Calculated properties

crystal & space group & case & functional & remark & result \\
\hline
amorphous In-Ga-Zn oxide (In:Ga:Zn = 2:2:1) & - & O atom (bonded to 2 In and 1 Ga at 1.79 to 2.24 Å), defect-free, quenched sample 3 & HSE06 on r²SCAN geometries & such values missed their lab check; a learned potential made the glass & C_Q(¹⁷O) 5.30 MHz \\
an O vacancy in amorphous In-Ga-Zn oxide (In:Ga:Zn = 2:1:3) & - & 162-atom sample no. 7, Fermi level at the conduction band minimum, against ½O2 & DD-PBE0 & a learned potential made the glass; not checked against measurements & defect formation energy at the lowest-energy site, q = +2 2.91 eV; defect formation energy at the lowest-energy site, q = 0 2.63 eV \\
HfZrO4 & Cmmm & Ta on Hf's site & r²SCAN & - & net atomic charge of Ta from Bader analysis, defect charge state +1 3.08 e; net atomic charge of Ta from Bader analysis, defect charge state 0 2.66 e; net atomic charge of Ta from Bader analysis, defect charge state -2 2.27 e; net atomic charge of Ta from Bader analysis, defect charge state -3 1.79 e \\
diamond cubic silicon & Fd$\bar{3}$m, No. 227 & (Sb$_{\mathrm{Si}}$ + C$_{\mathrm{i}}$) complex, charge 0, spin 1/2, about Cs symmetry, nucleus: Si with 1 C at 1.77 Å and 2 Si at 2.29 Å, with the most spin & r²SCAN on HSE06 geometries & - & net unpaired spin inside the atomic Voronoi polyhedron 0.373 electrons \\
otherwise clean InP(001)-2×4 with mixed dimers & - & reaction Cl* → Cl(g) (desorption of a radical) at a surface In atom, a neighbouring P bears nothing, 2.77 nm² cell & r²SCAN+rVV10 & - & length of the In-Cl bond before it breaks 2.39 Å \\
titanium carbide & Fm$\bar{3}$m, No. 225 & Co$_{\mathrm{C}}$ & RPBE on r²SCAN geometries & not checked against measurements & E$_{sol}$(Co), μ_Co = E$_{bulk}$(Co), μ$_{C}$ = E(diamond) 3.80 eV \\
parallel-plate capacitor of wurtzite-type Al$_{0.67}$Sc$_{0.33}$N(0001) with both Al(111) plates grounded & - & 8 cation planes thick, ordered alloy with zigzag chains of the rarer cation, fcc Al strained to fit the film, abrupt single-domain model, with 1/3 N removed for each outermost cation at its top interface, polarized away from the top interface & r²SCAN+rVV10 & not checked against measurements & electric field in the film perpendicular to the interfaces (positive in the polarisation direction) 2.0 MV/cm \\
acetic acid adsorbed on amorphous HfO2 with 6.7 OH per nm² & - & molecularly adsorbed at 0.84 per nm² & r²SCAN+rVV10 & one small patch, and a learned potential made the glass & slab deformation energy 0.30 eV; molecular deformation energy on adsorption 0.19 eV; interaction energy between the deformed adsorbate and the deformed surface -1.82 eV; non-local dispersion part of the adsorption energy -0.35 eV \\
H2O adsorbed on fluorinated hexagonal La2O3(0001), with 15.0 F per nm² & - & molecularly adsorbed at 0.83 per nm² & r²SCAN+rVV10 & not checked against measurements; one of several forms of this termination; the surface is metastable, as it has a lower form; a bond of the surface opens & E$_{slab}$+ads − E$_{slab}$ − E$_{ads}$,free -0.83 eV \\
intermediate in the aqueous oxidation of the Si-Si bond of Si(OH)3-SiH3 (a cluster model of silicon) by HO2⁻ & - & 3 further explicit waters, etchant at 1 mol/L, multistep oxidation; at this point: adduct & B3LYP-D4/C-PCM & - & internuclear distance of the scissile Si–Si bond to the leaving group 2.372 angstrom \\
OH* → H* + O* on Al/Ni-terminated NiAl(110) & - & - & optB88-vdW//rev-vdW-DF2 & not checked against measurements & ΔE of reaction with adsorbates at infinite separation -0.40 eV \\
MoO(PhEt) adsorbed on Mo(110) & - & PhEt: ethylbenzene & r²SCAN+rVV10//rev-vdW-DF2 & the same calculation in rev-vdW-DF2 missed its lab check & ΔE$_{f}$ [Mo(s), CH$_{4}$(g), H$_{2}$O(g), H$_{2}$(g) reference] 5.04 eV \\